DFT results

We ran r2SCAN+rVV10//rev-vdW-DF2 on dissociation of adsorbed MoO2Br2 into MoO2Br* and Br* on Si-terminated Mo3Si(110) bearing 3.7 N(CH3)2 per nm² (1.35 nm² of surface per periodic cell) (remark: the same calculation in rev-vdW-DF2 missed its lab check on clean surfaces' barriers; the barrier may be too high, as the path starts above the reactants' lowest state; the layer rearranges into a higher form than its reference, and a lower one may exist; the search may have missed a lower arrangement of the layer) and found that its energy of the transition state relative to the gas-phase reactant is -2.23 eV and its energy of the transition state less that on the clean surface, both relative to the gas is 0.83 eV.
We ran r2SCAN+rVV10//rev-vdW-DF2 on the reaction Ir(EtCp)(CO)2* → Ir(EtCp)(CO)* + CO* on Ir(111) precovered with 5.6 NH per nm² (1.61 nm² of surface per periodic cell) (remark: the same calculation in rev-vdW-DF2 missed its lab check on clean surfaces' barriers; the layer has a lower arrangement that the search missed; the barrier may be too high, as the path starts above the reactants' lowest state; the layer rearranges into a higher form than its reference, and a lower one may exist; the search may have missed a lower arrangement of the layer) and found that its energy of the transition state relative to the gas-phase reactant is -2.11 eV.
When the reaction Co(CO)4* → Co(CO)3* + CO* on Al/Co-terminated CoAl(110) precovered with 3.3 C2H5 per nm² (0.91 nm² cell) is calculated with rev-vdW-DF2 (remark: this method missed its lab check on clean surfaces' barriers; the barrier may be too high, as the path starts above the reactants' lowest state), the energy of the transition state relative to the gas-phase reactant is -3.22 eV.
When the reaction SiH2Cl2* → SiHCl2* + H* on Si-terminated CoSi2(111) precovered with 2.7 Me-amd per nm² (1.49 nm² cell, Me-amd: N,N'-dimethylacetamidinate) is calculated with RPBE//rev-vdW-DF2 (remark: the layer has a lower arrangement that the search missed; any barrier to entering the layer is left out), the energy of the transition state relative to the gas-phase reactant is 0.78 eV.
We ran r2SCAN+rVV10//rev-vdW-DF2 on the dissociation of adsorbed MoOCl3 into adsorbed MoOCl2 and Cl on Cl-precovered Mo(110) (8.0 Cl atoms per nm²) (1.12 nm² of surface per periodic cell) (remark: the same calculation in rev-vdW-DF2 missed its lab check on clean surfaces' barriers; the barrier may be too high, as the path starts above the reactants' lowest state) and found that its energy of the transition state relative to the gas-phase reactant is -0.16 eV and its energy of the transition state less that on the clean surface, both relative to the gas is 5.41 eV.
When the reaction NbCl5* → NbCl4* + Cl* on Si-terminated NbSi2(10-12) precovered with 16.9 Nb per nm² (1.53 nm² cell) is calculated with RPBE//rev-vdW-DF2 (remark: the surface itself rearranges; counts from the reactant's rearranged layer; the top may be too high, as its layer is in a higher form than the reactant's; the layer is metastable; only an estimate, as no saddle converged), the energy of the transition state relative to the gas-phase reactant is -4.58 eV.
We ran r2SCAN+rVV10//rev-vdW-DF2 on the reaction CO2* → CO* + O* on Si-terminated tetragonal MoSi2(112) precovered with 9.7 CO per nm² (1.24 nm² of surface per periodic cell) (remark: the same calculation in rev-vdW-DF2 missed its lab check on clean surfaces' barriers; the layer has a lower arrangement that the search missed; the surface itself rearranges; the layer rearranges into a higher form than its reference, and a lower one may exist; may include a further rebuilding of the surface; the top lies below the separated reactants or products) and found that its energy of the transition state relative to the gas-phase reactant is -0.21 eV and its energy of the transition state less that on the clean surface, both relative to the gas is 0.01 eV.
When the reaction Ni(iPr-dad)2* → Ni(iPr-dad)* + iPr-dad* on Ni/Si-terminated NiSi(111) precovered with 3.9 Cl per nm² (1.54 nm² cell, iPr-dad: 1,4-diisopropyl-1,4-diazabutadiene) is calculated with optB88-vdW//rev-vdW-DF2 (remark: the same calculation in rev-vdW-DF2 missed its lab check on clean surfaces' barriers; the search may have missed a lower arrangement of the layer), the energy of the transition state relative to the gas-phase reactant is -0.06 eV.
When Al(acac)(CH3)2 → Al(acac)(CH3) + CH3, all adsorbed on Pt(111) (acac: acetylacetonate) is calculated with RPBE//rev-vdW-DF2, the energy of the transition state relative to the gas-phase reactant is 0.79 eV.
We ran r2SCAN+rVV10//rev-vdW-DF2 on adsorbed Al(C2H5)3 splitting into adsorbed Al(C2H5)2 and adsorbed C2H5 on the Al-terminated (110) facet of Al3Ti, precovered with 2.9 N(CH3)2 nm⁻² (1.4 nm² of surface per periodic cell) (remark: the same calculation in rev-vdW-DF2 missed its lab check on clean surfaces' barriers; any barrier to entering the layer is left out) and found that its energy of the transition state relative to the gas-phase reactant is -0.56 eV.
We ran optB88-vdW//rev-vdW-DF2 on the reaction Ni(acac)2* → Ni(CH3C(O)CC(CH3)O)(acac)* + H* on Al/Ni-terminated NiAl(110) precovered with 1.8 CH3CH(CH2)CH3 per nm² (1.64 nm² cell, acac: acetylacetonate) (remark: the same calculation in rev-vdW-DF2 missed its lab check on clean surfaces' barriers; any barrier to entering the layer is left out) and found that its energy of the transition state relative to the gas-phase reactant is -0.31 eV.
We ran optB88-vdW//rev-vdW-DF2 on the reaction Ru(cymene)(chd)* → Ru(chd)* + cymene* on Ru(10-15) precovered with 0.6 cymene per nm² (1.69 nm² cell, chd: 1,3-cyclohexadiene, cymene: p-cymene) (remark: the same calculation in rev-vdW-DF2 missed its lab check on clean surfaces' barriers; the barrier may be far too high, as the path may not begin at the reactant's lowest pose; the search may have missed a lower arrangement of the layer) and found that its energy of the transition state relative to the gas-phase reactant is -4.32 eV.
When the reaction Ni(CH2CHCH2)(Cp)* → Ni(cyclo[CCHCHCHCH])(CH2CHCH2)* + H* on Ni-terminated δ-Ni2Si(100) (axes b < a < c) precovered with 7.6 H per nm² (1.05 nm² of surface per periodic cell) is calculated with optB88-vdW//rev-vdW-DF2 (remark: the same calculation in rev-vdW-DF2 missed its lab check on clean surfaces' barriers; the layer rearranges into a higher form than its reference, and a lower one may exist; DFT didn't follow the whole path), the energy of the transition state relative to the gas-phase reactant is -0.47 eV.
When the step Rh(acac)(CO)2* → Rh(CH3C(O)CHC(CH2)O)(CO)2* + H* on the (111) surface of rhodium precovered with 6.4 CH3 species per square nanometre (1.57 nm² cell, acac: acetylacetonate) is calculated with r2SCAN+rVV10//rev-vdW-DF2 (remark: the same calculation in rev-vdW-DF2 missed its lab check on clean surfaces' barriers; the barrier may be too high, as the path starts above the reactants' lowest state; any barrier to entering the layer is left out; the slab's lower magnetic state isn't used), the energy of the transition state relative to the gas-phase reactant is -1.80 eV.
When SiH3N(CH3)2* → SiH2N(CH3)2* + H* over Si-terminated tetragonal WSi2(112) in the presence of 9.6 CO per nm² (1.24 nm² of surface per periodic cell) is calculated with optB88-vdW//rev-vdW-DF2 (remark: the same calculation in rev-vdW-DF2 missed its lab check on clean surfaces' barriers; the layer has a lower arrangement that the search missed; the barrier may be far too high, as the path may not begin at the reactant's lowest pose; the saddle has no imaginary mode on a rigid slab; the surface itself rearranges; counts from the reactant's rearranged layer; the search may have missed a lower arrangement of the layer; may include a further rebuilding of the surface; the layer is metastable; any barrier to entering the layer is left out), the energy of the transition state relative to the gas-phase reactant is 0.08 eV.
When the reaction TaH3Cp2* → TaH3(Cp)* + (Cp)* on N-terminated ε-TaN(10-11) is calculated with optB88-vdW//rev-vdW-DF2 (remark: the same calculation in rev-vdW-DF2 missed its lab check; it probably has a faster way to split), the energy of the transition state relative to the gas-phase reactant is -3.07 eV.
We ran r2SCAN+rVV10//rev-vdW-DF2 on the reaction Co(tmeda)Cl2* → Co(CH3N(CH2)CH2CH2N(CH3)CH3)Cl2* + H* on Co/Si-terminated CoSi(100) precovered with 2.6 N(CH3)2 per nm² (1.56 nm² cell, tmeda: tetramethylethylenediamine) (remark: the same calculation in rev-vdW-DF2 missed its lab check on clean surfaces' barriers; the barrier may be far too high, as the path may not begin at the reactant's lowest pose; any barrier to entering the layer is left out; the slab's lower magnetic state isn't used) and found that its energy of the transition state relative to the gas-phase reactant is -0.24 eV.
We ran RPBE//rev-vdW-DF2 on the reaction Pt(CH2CHCH2)2* → Pt(CH2CHCH2)(CH2CHCH)* + H* on Si-terminated PtSi(011) (axes b < a < c) precovered with 3.8 N(CH3)2 per nm² (1.58 nm² of surface per periodic cell) and found that its energy of the transition state relative to the gas-phase reactant is 2.78 eV.
We ran RPBE//rev-vdW-DF2 on the reaction SiHCl3* → SiCl3* + H* on Ru/Si-terminated CsCl-type RuSi(110) precovered with 3.1 PF3 per nm² (0.97 nm² cell) and found that its energy of the transition state relative to the gas-phase reactant is 1.46 eV.
We ran RPBE//rev-vdW-DF2 on AlCl3* → AlCl2* + Cl* on F-precovered, Al-terminated Al3Ta(110) (15.1 F/nm²) (1.4 nm² of surface per periodic cell) (remark: the surface itself rearranges; counts from the reactant's rearranged layer; the search may have missed a lower arrangement of the layer; may include a further rebuilding of the surface; any barrier to entering the layer is left out) and found that its energy of the transition state relative to the gas-phase reactant is -0.40 eV.
We ran r2SCAN+rVV10//rev-vdW-DF2 on the reaction AlH3(N(CH3)3)* → AlH2(N(CH3)3)* + H* on Al/Rh-terminated RhAl(110) precovered with 15.8 Rh per nm² (1.01 nm² of surface per periodic cell) (remark: the same calculation in rev-vdW-DF2 missed its lab check on clean surfaces' barriers) and found that its energy of the transition state relative to the gas-phase reactant is -4.23 eV.
When the reaction CH3F* → CH3* + F* on Co(0001) is calculated with RPBE//rev-vdW-DF2 (remark: the barrier may be too low, as DFT didn't follow the whole path), the energy of the transition state relative to the gas-phase reactant is 1.29 eV.
When the reaction SiH3N(CH3)2* → N(CH3)2* + SiH3* on Si-terminated C54-TiSi2(111) precovered with 1.7 C6H6 per nm² (1.82 nm² cell) is calculated with RPBE//rev-vdW-DF2 (remark: the barrier may be too high, as the path starts above the reactants' lowest state; any barrier to entering the layer is left out), the energy of the transition state relative to the gas-phase reactant is 0.32 eV.
When the reaction Cu(Me-amd)* → Cu* + Me-amd* on Al-terminated θ-CuAl2(001) precovered with 6.2 C2H5 per nm² (1.46 nm² cell, Me-amd: N,N'-dimethylacetamidinate) is calculated with r2SCAN+rVV10//rev-vdW-DF2 (remark: the same calculation in rev-vdW-DF2 missed its lab check on clean surfaces' barriers; the layer has a lower arrangement that the search missed; the barrier may be far too high, as the path may not begin at the reactant's lowest pose; the saddle has no imaginary mode on a rigid slab; the surface itself rearranges), the energy of the transition state relative to the gas-phase reactant is -2.89 eV.
When the reaction SiH3Cl* → SiH2Cl* + H* on Si-terminated TaSi2(10-12) precovered with 7.9 Br per nm² (1.53 nm² cell) is calculated with r2SCAN+rVV10//rev-vdW-DF2 (remark: the same calculation in rev-vdW-DF2 missed its lab check on clean surfaces' barriers; the layer has a lower arrangement that the search missed; the surface itself rearranges; may include a further rebuilding of the surface), the energy of the transition state relative to the gas-phase reactant is 0.83 eV.